Simulation summary

Q: What does r2SCAN give for LuCu₂InTe₄ (I4̄, No. 82)?
A: The elastic shear modulus is 14 GPa and the Young modulus is 38 GPa.

Task: estimate the r2SCAN+rVV10 result for Zr₆TeS₁₇ (Pm, No. 6).
Answer: atomic volume 21.6 Å^3/atom

Q: What does r2SCAN give for WB₃As₅ (P6₃mc, No. 186) (temperature: 300)?
A: The r2SCAN Boltzmann-transport lattice thermal conductivity κ_l along the best-conducting direction at 300 K is 109.53 W/(m·K), the average lattice thermal conductivity κ_L at 300 K without isotope scattering (Boltzmann transport equation, r2SCAN) is 84.95 W/(m·K), the 4-phonon to total scattering rate ratio for heat-carrying modes (phonon BTE, r2SCAN, 300 K) is 6.0 %, the MFP below which phonons contribute 50% of κ_lat at 300 K (r²SCAN, BTE) is 203.5 nm, the lattice thermal conductivity κ_a at 300 K from r2SCAN BTE calculations is 109.53 W/(m·K) and the κ_L along b at 300 K (r2SCAN, phonon BTE) is 109.53 W/(m·K).

Q: What does r2SCAN give for HfMn₂Si₂ (I4/mmm, No. 139)?
A: The largest site-resolved magnetic moment is 2.28 μB, the saturation magnetic polarisation J_s is 0.72 T, the spin polarization ratio at the Fermi energy (absolute value) is 12 % and the ferromagnetic stabilization energy relative to the lowest competing magnetic order is 20 meV per magnetic atom.

Q: What does r2SCAN give for Ca₂PdH₄ (Pnma, No. 62)?
A: The mass density is 3.67 g/cc, the energy above the convex hull of competing phases is 17 meV atom⁻¹ and the cohesive energy is 3.15 eV atom⁻¹.

Q: What does r2SCAN give for Cu3SiS4 (I-42m)?
A: The elastic shear modulus is 34 GPa and the Young modulus is 91 GPa.

Q: What does r2SCAN give for ScTiAu₄ (P4/mmm, No. 123) (remark: the magnetic order is undecided)?
A: The largest site-resolved magnetic moment is 0.52 μB, the saturation magnetic polarisation J_s is 0.00 T, the spin polarization ratio at the Fermi energy (absolute value) is 0.00 % and the ferromagnetic stabilization energy relative to the lowest competing magnetic order is -3 meV per magnetic atom.

Q: What does r2SCAN+rVV10 give for the (001) surface of Cs4Ba3Bi(CO3)4SeF3 (Pmm2)?
A: The E_surf is 0.44 J m⁻².

Q: What does r2SCAN+U give for Ca3WO6 (Pc) (temperature: 300)?
A: The κ_L along c at 300 K (r2SCAN+U, phonon BTE) is 2.17 W/(m·K).

Q: What does r2SCAN give for Sc2O2S (P-3m1)?
A: The elastic shear modulus is 80 GPa and the Young modulus is 204 GPa.

Q: What does r2SCAN+rVV10 give for Hg₂In₄O₂SeS₄Cl₂ (Pm, No. 6)?
A: The calculated band-gap energy is 0.49 eV.

Task: estimate the r2SCAN result for Gd3O3N (I4132).
Answer: mass density 7.58 g/cc, energy above the convex hull of competing phases 148 meV atom⁻¹ and cohesive energy 6.64 eV atom⁻¹